rev-vdW-DF2 run on decomposition of Al(CH₃)₂Cl* to Al(CH₃)₂* + Cl* over Al/Ir-terminated IrAl(110) in the presence of coadsorbed CH₃ (7.8 nm⁻²), surface cell area 1.02 nm² (remark: this method missed its lab check on clean surfaces' barriers; the surface itself rearranges; the layer rearranges into a higher form than its reference, and a lower one may exist) finished: activation energy from the adsorbed reactant = 2.43 eV, TS energy vs. gas-phase reactant = 1.84 eV
HSE run on F-decorated dangling bond on an N atom bonded to two Ga and one Al near the interface between Al₂O₃ and the Al₀.₂₅Ga₀.₇₅N(0001) substrate, distance from interface 2 1.3 Å, within Al₀.₂₅Ga₀.₇₅N, (0001̄) N-face in contact with Al₂O₃ (remark: one site in one model; the passivant doesn't stay bonded at the defect; the defect moves or rebonds away from this site) finished: net spin magnetic moment in charge state -1 = 1 μ_B, shortest bond distance from the F atom, to a neighbouring Al, charge state -1 = 1.903 angstrom, atomic charge of F in the intrinsic atomic orbital basis, charge state -1 = -0.50 e, Hirshfeld spin on the main spin-bearing atom, N, q = -1 = 0.73 μ_B
r2SCAN+rVV10 run on unpassivated InAs(110) surface, reaction Si2Cl6 → SiCl3* + SiCl3* (dissociative adsorption; SiCl3 = trichlorosilyl), 1.57 nm² surface cell (remark: not checked against measurements) finished: adsorption energy prior to reaction, negative for binding = -0.83 eV, overall reaction energy, from the separated reactants to the product = -1.38 eV
r²SCAN run on amorphous In-Ga-Zn oxide (In:Ga:Zn = 2:3:1), Ga atom (bonded to 5 O; 3.98 Å from the defect) at an O vacancy with one H 2.9 Å away (charge -1; as H on metal; the missing O was bonded to 1 In and 2 Ga; the metals nearest to the vacant site are Ga at 1.4 Å, Ga at 1.6 Å, In at 2.2 Å, Ga at 2.8 Å and Ga at 3.5 Å) (remark: such values missed their lab check; a learned potential made the glass; metals trap two of the electrons, and in HSE06 such forms are almost never as stable as charge +1; the sign means little, as η is near 1) finished: ⁷¹Ga QCC (C_Q) = -2.3 MHz, EFG asymmetry parameter η = 0.90